Sr2Sn (Pnma) | HSEsol | computed band gap 0.6 eV
GaAlP₂ (#166), (11-20) face, slab thickness = 9.6 Å | r²SCAN+D4 | ionization potential 5.3 eV
Si₂GeSn (#42), (010) face, hydrogen-terminated film, 4.8 Å thick | HSE06 hybrid DFT | ionization potential 5.2 eV
Ta₅Rh (#65) | HISS | density of states within about 0.4 eV of the Fermi level 0.559 states/eV per atom
Pd₃In (#221), gold atom occupying an indium lattice site, 1 in every 8 substituted | r2SCAN meta-GGA | lattice constant a 4.000 Å | mean distance from the doped site to its 12 nearest neighbours 2.830 Å | change in volume per atom -0.379 %
ScSeS (P-1), (100) surface, 7.4 Å film | HSE06 hybrid DFT | electron affinity 3.5 eV
CsUHfTe₅ (#51) | HSE06 hybrid DFT | computed band gap 0.0 eV
ScW₂Al₄ (#139), zinc atom occupying an aluminum lattice site, 1 in every 16 substituted | r2SCAN meta-GGA | density of states within about 0.4 eV of the Fermi level 0.424 states/eV per atom
TiPtAu (P4/nmm) | DFT (PBEsol) | bulk modulus 200 GPa
HfTi2VO8 (Cm), S substituting for O (site 2 of 8), 1 in 32 | r²SCAN+D3(BJ)-ATM (remark: doubtful: it includes the strain energy of another functional's geometry) | substitution energy 4.2 eV
GaAlNP (P3m1), (11-20) surface, 3.5 Å film | WC | computed smallest direct gap 2.462 eV
CrRu₂ (#12), (100) face, slab thickness = 4.6 Å | r2SCAN meta-GGA | density of states within about 0.2 eV of the Fermi level 1.170 states/eV per atom
SbAsTe3 (C2/m), sheet, 1 layer | rVV10 | energy of formation 0.1 eV per atom
Ba₂Sr₂S₃O (#139) | HSE06 hybrid DFT | computed band gap 3.2 eV
PdAgZn₂ (#123) | DFT (PBEsol) | elastic Debye temperature 248.8 K
MgCd2S2Se (Imm2), (100) surface, 10.4 Å film | HSE06 hybrid DFT | electron affinity 3.8 eV
ZrTiPt2Si2 (Pmc21), (010) surface, 22.3 Å film | v2-sregTM | density of states within about 0.2 eV of the Fermi level 0.459 states/eV per atom
Pt2Ni3 (I4/mmm), (101) surface, 5.3 Å film | r2SCAN meta-GGA | net moment 0.7 μB per atom
Zr₂CoGa (#11), (010) face, slab thickness = 5.6 Å | DFT (PBEsol) | surface energy 2.0 J/m²
beryllium hydride (BeH₂) (#122), (110) face, slab thickness = 5.6 Å | DFT-LDA | electron affinity 2.3 eV
SbSeCl (#166), two-dimensional (2D) nanosheet, 1 monolayer | TASK (remark: doubtful) | electron affinity 4.6 eV
TaIr₂ (#65) | MACE-MPA-0 (machine-learned potential) | volume 15 Å³ per atom
Hf2Au3 (P4/nmm), (100) surface, 7.0 Å film | DFT (PBEsol) | work function 4.1 eV
Au4Ag3Sn2 (C2/m) | DFT-LDA (remark: doubtful: it includes the strain energy of another functional's geometry) | energy of formation -0.1 eV per atom
Hf₃Si₂ (#127) | PET-MAD-S 1.6 (machine-learned potential) | volume 18 Å³ per atom
CaSe2O5 (C2/c), (001) surface, 8.0 Å film | HSE06 hybrid DFT | computed band gap 5.2 eV
RbTlAu2I4 (I222), (010) surface, 8.5 Å film | HSE06 hybrid DFT | computed band gap 3.4 eV
Sr2Bi2O2Te3 (C2/m), (010) surface, 6.4 Å film | HSE06 hybrid DFT (remark: doubtful: it includes the strain energy of another functional's geometry) | surface energy 0.6 J/m²
NbTi₂SnS₈ (#5), two-dimensional (2D) nanosheet, 2-layer | HSE06+D3(BJ) | density of states within about 0.2 eV of the Fermi level 0.258 states/eV per atom
copper(I) nitride (Cu₃N) (#221), fluorine atom occupying a nitrogen lattice site, 1 in every 8 substituted | HSE06 hybrid DFT | substitution energy -1.2 eV
β-CuCNS (#186), scandium atom occupying a copper lattice site, 1 in every 8 substituted | r2SCAN meta-GGA | lattice constant a 3.854 Å | lattice constant c 10.96 Å | mean distance from the doped site to its nearest neighbour 2.063 Å | change in volume per atom 3.930 %
wurtzite-stannite Cu₂CdSiS₄, antimony atom occupying a cadmium lattice site, 1 in every 4 substituted | optB86b-vdW | net spin moment of the cell 0.998 μB | largest spin moment on one atom 0.232 μB